Calculated properties

We ran ωB97M-V/C-PCM//B3LYP-D4 on the aqueous cleavage of the Si-Si bond of SiH3-SiH3 (a cluster model of silicon) by HF2⁻ with NH4⁺ (extra explicit H2O: 3, etchant: 1 mol/L, preassociated, mechanism: associative) (remark: this method missed its lab check) and found that its Gibbs free energy barrier at 25 °C (largest rise from the reactants or any preceding minimum) is 107.9 kJ/mol and its log10 of the pseudo-first-order Eyring rate constant per bond in s⁻¹ at 25 °C and 1 mol/L preassociated etchant is -6.1.

When the aqueous cleavage of the Si-O bond of Si(CH3)2-O in the ring Si(CH3)2O(SiH2O)2 (a cluster model of a low-k organosilicate) by water (3 further explicit waters, in pure water, direct path with no adduct) is calculated with LC-ωPBE-D3(BJ)/SMD//B3LYP-D4 (remark: this method missed its lab check), the Gibbs free energy barrier at 25 °C (largest rise from the reactants or any preceding minimum) is 133.0 kJ/mol and the log10 of the pseudo-first-order Eyring rate constant per bond in s⁻¹ at 25 °C in pure water is -10.5.

We ran ωB97M-V/SMD//B3LYP-D4 on the breaking of the Ge-O bond in a cluster model of GeO2, GeCl3-OGeH3, on reaction with F⁻ in the aqueous phase (3 extra explicit H2O, [etchant] = 1 M, associative alternative to the lowest pathway found) (remark: this method missed its lab check) and found that its Gibbs free energy barrier at 25 °C (largest rise from the reactants or any preceding minimum) is 49.7 kJ/mol.

When In–N bond cleavage in In(OH)F(H2O)-NHIn(OH)2(H2O) (a cluster model of InN) by HF2⁻ in aqueous solution (microsolvated by 3 additional H2O, etchant at 1 M, associative route (new group binds the metal first), not the lowest identified) is calculated with PBE0-D3(BJ)/SMD//B3LYP-D4 (remark: this method missed its lab check; the metal has fewer neighbors than in many solids, so may react far more easily than its film; the metal may hold too few waters; ωB97M-V's barriers on metals are below measured ones; forms with a further bridge, which can be much lower, were left out), the Gibbs free energy barrier at 25 °C (largest rise from the reactants or any preceding minimum) is 71.6 kJ/mol.